Calculated properties

1. tetragonal (P42/nmc) Hf0.5Zr0.5O2 with Si on 6.25% of the cation sites and uncompensated vacancies on 1.56% of the O sites, stress-free, one quasi-random Hf15Zr15Si2O63 cell: r2SCAN meta-GGA (remark: not checked against measurements; the tetragonal cell is distorted, and is tetragonal only on average) pseudocubic short-axis length 5.046 Å, intermediate pseudocubic lattice constant 5.066 Å, pseudocubic long-axis length 5.215 Å
2. CH2NH2(ads) → CH2NH(ads) + H(ads) on Si-terminated tetragonal MoSi2(112): harmonic transition-state theory on rev-vdW-DF2 (remark: this method missed its lab check on barriers; the surface itself rearranges) log10 of the forward rate constant in s⁻¹ at 200 °C 3.5, log10 of the forward rate constant in s⁻¹ at 300 °C 5.1, log10 of the forward rate constant in s⁻¹ at 400 °C 6.2, lg(k_rev/s⁻¹) at 300 °C, site-normalised, unit coverages 1.9
3. gaseous TaF3(OSiMe3), name: trifluoro(trimethylsiloxo)tantalum: ωB97M-V//ωB97X-D3(BJ) (remark: not checked against measurements) adiabatic ionization energy 6.32 eV
4. the gas-phase dissociative electron attachment e⁻ + IrCl3(OH) → IrCl3⁻ + OH: PBE0-D3(BJ)//ωB97X-D3(BJ) (remark: not checked against measurements; a ground state's spin is unsure) minimum energy thermochemically required for the reaction at 0 K -0.74 eV
5. InGaZnO4 in the amorphous phase, O atom (bonded to 3 In; 2.97 Å from the defect) at an O vacancy holding two H (charge +2; as one H on metal and a hydroxyl; the missing O was bonded to 2 Ga and 1 Zn; nearest metals Ga at 2.0 Å, Zn at 2.1 Å, Ga at 2.5 Å, Ga at 3.1 Å and In at 3.4 Å): LAK on r²SCAN geometries (remark: such values missed their lab check; a learned potential made the glass) C_Q (e²qQ/h) of ¹⁷O 5.04 MHz
6. non-crystalline In–Ga–Zn oxide with [In]:[Ga]:[Zn] = 10:1:1, O atom (bonded to 4 In; 3.86 Å from the defect) at an O vacancy (charge 0; the missing O was bonded to 2 In and 1 Zn; nearest metals In at 1.7 Å, In at 1.9 Å, Zn at 2.1 Å, In at 3.4 Å and In at 3.5 Å): r2SCAN meta-GGA (remark: not checked against measurements; a learned potential made the glass; it may ionize in a larger cell; with the core hole its sign may differ) initial-state O 1s binding energy relative to the average for oxygen in the defect-free film -0.01 eV, O 1s binding energy shift in the initial-state approximation, relative to the same atom without the defect -0.07 eV
7. the fcc Ir(111) / 12.1 F atoms per nm² / fcc Ir(111) junction, listed from the bottom up, close-packed rows parallel, the two leads twinned: LAK + Landauer transport (remark: the same calculation in r2SCAN missed its lab check on sharp joins of pure metals; an idealized interface) ASR (area-specific resistance) 1.42 fΩ m², mean electron reflectance 72.5 %, ballistic Landauer conductance per unit area 0.5121 ×10¹⁵ S/m²
8. Si–Si bond scission by aqueous OH⁻ in SiH2(OH)-Si(SiH3)(GeH3)2 (SiGe cluster model), microsolvated by 3 additional H2O, c(etchant) = 1 mol/L, direct path without an adduct: ωB97M-V/SMD//B3LYP-D4 (remark: this method missed its lab check) ΔGRC relative to isolated reactants (T = 25 °C) -12.2 kJ/mol, G(TS1) − G(separated reactants) for Si–O formation, Si–Si cleavage and H transfer at 25 °C 58.8 kJ/mol, relative free energy of the post-cleavage intermediate carrying a new group on its center (25 °C, sum of isolated reactants set to zero) -40.7 kJ/mol, ΔG of TS2 vs. separated reactants (H transfer, 25 °C) -17.8 kJ/mol, ΔG of the product complex vs. separated reactants (25 °C) -95.0 kJ/mol
9. SiO2(101) (α-cristobalite, single SiOH: 4.9 nm⁻²), N atom (in C6H19N3OTa; bonded to 2 C and Ta; N-C 1.45 to 1.46 Å, N-Ta 2.00 Å) of the adsorbed product of the step O-Ta(NMe2)4* + H2O → O-Ta(NMe2)3(OH)* + HNMe2 (earlier: Ta(NMe2)5 binds at O-H and loses NMe2 as HNMe2), surface concentration Γ = 0.61 nm⁻²: r²SCAN ΔSCF on r²SCAN+rVV10 geometries (remark: not checked against measurements; the product may have lower forms) core-level N 1s binding-energy shift (relative to N bonded to 2 C and Ta in gaseous Ta(NMe2)5, the mean over its unlike such atoms) 0.74 eV, initial-state part of the N 1s shift (relative to N bonded to 2 C and Ta in gaseous Ta(NMe2)5, the mean over its unlike such atoms) 1.26 eV, final-state (screening) part of the N 1s shift (relative to N bonded to 2 C and Ta in gaseous Ta(NMe2)5, the mean over its unlike such atoms) -0.52 eV
10. bare Ru(0001), O atom (in OH; bonded to H, and to 3 Ru of the surface) of reacted MeSO3H (split into CH3O2S (on Ru) and OH (on Ru)), coverage 0.99 per nm²: r²SCAN+rVV10 (remark: other products may be lower) O-H bond distance 0.96 Å, shortest O–Ru bond length to the surface 2.17 Å, d_max(O–Ru_surf) 2.22 Å, z − z(top heavy atom of the adsorbate-free surface) 1.6 Å
11. non-crystalline Ta2O5 with 4.7 surface OH groups per square nanometer, reaction O-H* + Hf(NMe2)4 → O-Hf(NMe2)3* + HNMe2 (Hf(NMe2)4 = tetrakis(dimethylamido)hafnium) at a full inhibitor layer of trimethoxy(propyl)silane (bound by Si(nPr)(OMe)3 + H* → SiC5H13O2* + CH4O; 1.6 per nm²), less one molecule per cell,, slab cell with a surface area of 1.27 nm²: optB88-vdW//r²SCAN+rVV10 (remark: not checked against measurements; a higher saddle may lie on the way; an unconfirmed saddle; one patch of a glass that a learned potential made; the slab has a lower form) TS energy relative to separated reactants -1.54 eV
12. a-SiN:H ([H] = 20 at.%, cell composition Si44N62H26), reaction Si-N + H2 → Si-H + H-N of one molecule with one Si-N bond, representative scissile bond of 1.71 Å, attacked Si center 4-fold coordinated by N, departing N 3-fold by Si, angled 117° and 126° from that bond: r²SCAN on r²SCAN+rVV10 geometries (remark: not checked against measurements; the glass is a bond-switching model) energy of the unreacted molecule adjacent to the bond vs. the isolated molecule and guest-free glass 0.20 eV
13. the gas-phase dissociative electron attachment e⁻ + SrMe2 → SrMe + CH3⁻: r²SCAN-D4//ωB97X-D3(BJ) (remark: not checked against measurements) minimum energy thermochemically required for the reaction at 0 K 1.93 eV
14. 4H-SiC in #186, oxygen-vacancy pair (O_{C}–V_{Si}), 4H polytype, charge +1, spin 3/2, on the hexagonal site of C and the quasi-cubic site of Si, about Cs symmetry, nucleus: O with 3 Si at 1.84 Å, part of the defect, 3.52 Å from the atom with the most spin: r²SCAN on HSE06 geometries (remark: a state with opposed spins is lower; not HSE06's ground state; in a test radical the isotropic part was over 25% off the all-electron value) ¹⁷O isotropic hyperfine coupling constant -1.29 MHz, ¹⁷O dipolar hyperfine coupling T (A∥ = a_iso + 2T) -0.83 MHz
15. initially clean wurtzite-structure ZnO(10-10) after S-for-O substitution at 6.0 nm⁻², A = 1.34 nm² per surface cell: r²SCAN+rVV10 mean Bader charge per added sulfur atom bonded to 4 Zn -0.94 e, mean S-Zn bond length for added S bonded to 4 Zn 2.364 Å
16. reaction in water with NH2OH and Mo(O)2(OH)(OMo(O)2(OH)) as reactants and Mo(O)2(OH)(ONH2) and Mo(O)2(OH)2 as products, un-ionized molecules at 1 M in pure water, without explicit solvation: ωB97M-V/SMD//B3LYP-D4 (remark: checked against only a few measurements) Gibbs free energy of reaction at 25 °C -22.9 kJ/mol, electronic reaction energy -22.0 kJ/mol
17. BN in #216, titanium interstitial (Ti_{i}): HSE06 hybrid DFT (remark: a lower state may be missing; not converged with the cell's size; less sure for a partly filled d or f shell; the host's gap may be too narrow; this method missed its lab check) acceptor level (0/-) above Ev 5.26 eV, acceptor level (0/-) below Ec 0.53 eV
18. Mo(110) (clean surface), reaction WF6 → WF5* + F*, surface cell area 1.12 nm², p = 10 Pa: transition-state theory on r²SCAN+rVV10 (remark: this method missed its lab check on sticking probabilities; a higher saddle may lie on the way; a lower path may exist; the adsorbed molecule has a nearly broken bond; the product can fall back, so it assumes a further step that takes 1 s) log10 of the net turnover frequency in s⁻¹ at 150 °C, neglecting competing reactions 2.5, log10 of the net turnover frequency in s⁻¹ at 250 °C, neglecting competing reactions 2.1, log10 of the net turnover frequency in s⁻¹ at 350 °C, neglecting competing reactions 1.8, log10 of the net turnover frequency in s⁻¹ at 450 °C, neglecting competing reactions 1.5
19. Cu in #225, chlorine interstitial (Cl_{i}), lowest-energy site, Cl coordinated by 6 Cu: r2SCAN meta-GGA lowest of the three local vibrational mode energies of Cl (host atoms fixed) 35 meV, Cl vibrational energy ħω (middle of three modes, frozen host lattice) 35 meV, highest of the three localised-mode energies of chlorine (frozen host) 37 meV
20. WSi2 in #139, freestanding (101) thin film (t = 1.78 nm), 18 atomic layers thick, terminated on each side by Si 0.99 Å above the next W plane before relaxation, current in the [010] direction at 300 K: PBEsol + non-self-consistent spin-orbit coupling on rescaled r²SCAN geometries (remark: not checked against measurements) Sharvin conductance per width GSh/W at a Fermi-level offset of -0.2 eV 11.4 G₀/nm, Sharvin conductance per width GSh/W at a Fermi-level offset of -0.1 eV 10.4 G₀/nm, Sharvin conductance per width GSh/W at a Fermi-level offset of +0.1 eV 6.54 G₀/nm, Sharvin conductance per width GSh/W at a Fermi-level offset of +0.2 eV 5.59 G₀/nm
21. gas-phase dissociative electron attachment e⁻ + TaCl4(OiPr) → TaCl3(OiPr) + Cl⁻: PBE0-D3(BJ)//ωB97X-D3(BJ) (remark: not checked against measurements) minimum energy thermochemically required for the reaction at 0 K 0.40 eV
22. non-crystalline In–Ga–Zn oxide with [In]:[Ga]:[Zn] = 4:1:1, Zn atom (bonded to 4 O at 1.97 to 2.05 Å), sample 4, generated by quenching, no defect introduced: r2SCAN meta-GGA (remark: such values missed their lab check; a learned potential made the glass) zinc-67 quadrupolar coupling C_Q -15.5 MHz, η (EFG) 0.59
23. OH* on rutile TiO2(110) fluorinated with 5.2 on-top and 5.2 bridging F per nm², undissociated, 0.87 molecules/nm²: RPBE-D3//r²SCAN+rVV10 (remark: not checked against measurements; a self-trapped state could be lower; the gap nearly closes, so it's sensitive to the cell and method; depends on the slab's thickness; the surface is metastable, as it has a lower form; a bond of the surface opens) adsorption energy, negative when adsorption is favourable -1.66 eV
24. H2 adsorbed on Si-terminated CoSi2(111) precovered with 2.0 Co(Cp) per nm², lateral cell area: 1.49 nm²: optB88-vdW//rev-vdW-DF2 (remark: the same calculation in rev-vdW-DF2 missed its lab check on clean surfaces) surface binding energy of the adsorbate, Eb (negative if bound) -0.12 eV